Computed values

3DMAS on a bare Cu(100) slab, non-dissociative adsorption, θ = 0.99 nm⁻²; rev-vdW-DF2; d_min(H_ads-Cu_surf): 1.78 Å